We ran DFT (PBEsol) on xenotime-type ScPO4 (-0.75% [110] uniaxial strain) and found that its static k value is 11.4.
When a freestanding sheet of ZrS2 (both in-plane lattice constants changed by +1%) is calculated with HSE06@PBE, the CBM depth below vacuum is 4.74 eV.
When Cd2SrSi2 [P-3m1] is calculated with MACE-MPA-0 (machine-learned potential), the mean atomic volume is 26.3 Å³/atom.
We ran r2SCAN meta-GGA on SnZnN2 [Pm] and found that its total energy with respect to the Pna21-ordered phase is 56.96 meV per atom.
We ran CHGNet 0.3.0 (machine-learned potential) on NiPtGeSi [Pmn2_1] (+1.6% [001] uniaxial strain, lateral dimensions fixed) and found that its energy relative to the unstrained structure is 1.780 meV per atom and its axial stress under uniaxial loading (tensile positive) is 2.305 GPa.
When ordered GeS0.25Se0.5Te0.25 [Pm] (+1.5% [100] uniaxial strain, lateral dimensions fixed) is calculated with PBE0@PBE, the theoretical bandgap energy is 1.84 eV.
We ran PET-OMat-S (machine-learned potential) on 4H-Si and found that its lowest optical-branch frequency at the BZ center (negative for an imaginary mode) is 97.99 cm^-1.
We ran PET-MAD-S 1.6 (machine-learned potential) on Ti2Ta3C5 [I4/mmm] (remark: without LO-TO splitting) and found that its ω_max(Γ) is 641 cm^-1.
We ran PBE+D3 on ordered CuGa0.5Al0.5O2 [P2/m] (pressurized to 2.5 GPa) and found that its mean atomic volume is 10.5 Å³/atom.
When ordered In0.5Al1.5O3 [Cm] (+1.6% (001) biaxial strain) is calculated with DFT (PBEsol), the CBM effective mass is 0.32 m0.
We ran r2SCAN meta-GGA on InP and found that its theoretical smallest valence-to-conduction band gap at the same k-point is 1.044 eV. Measurements on it find a band gap of 1.34 eV (zincblende, 300 K, direct).
When rutile ZnF2 [P42/mnm] (+1.6% biaxial strain in the (001) plane) is calculated with PET-OMAD-S (machine-learned potential), the lowest optical-branch frequency at the BZ center (negative for an imaginary mode) is -27.84 cm^-1.